Simulation summary

Q: What does LDA (VWN) give for Mn2PtNi9 in P4/mmm?
A: The magnetic moment is 0.82 μB/atom.

Q: What does PBEsol give for FePtB2 in Amm2?
A: The magnetic moment is 0.29 μB/atom.

Q: What does PBEsol give for TiRhCoIn in I-4m2?
A: The magnetic moment is 0.00 μB/atom.

Task: estimate the LDA result for WIr2Co in I4/mmm (moments aligned ↑↑↓↓).
Answer: magnetic moment 0.00 μB/atom

Task: estimate the mBEEF result for La6IrO12 in R-3 (+3% biaxial strain in the (0001) plane, other dimensions held).
Answer: magnetic moment 0.16 μB/atom

Task: estimate the LDA+SOC result for Ga2CrTeO8 in Cmmm.
Answer: magnetic moment 0.17 μB/atom

Q: What does LDA give for CoNiCl6 in P-31m (+3% uniaxial strain along [0001], other dimensions held)?
A: The magnetic moment is 0.13 μB/atom.

Q: What does PBEsol give for CrHgO2 in R-3m (↑↓↑↓ spin order)?
A: The magnetic moment is 0.00 μB/atom.

Task: estimate the PBEsol result for MgCoIrSn in F-43m (biaxially strained by -1.5% in the (110) plane).
Answer: magnetic moment 0.08 μB/atom

Q: What does LDA give for Cr2O3 (chromium sesquioxide) in Immm (↑↑↓ spin order)?
A: The magnetic moment is 0.40 μB/atom.

Q: What does PBEsol give for Ba3ZrTiRuO9 in Amm2?
A: The magnetic moment is 0.11 μB/atom.

Task: estimate the PBEsol result for Ni3Pt4Cu in P4/mmm (2.5 GPa).
Answer: magnetic moment 0.40 μB/atom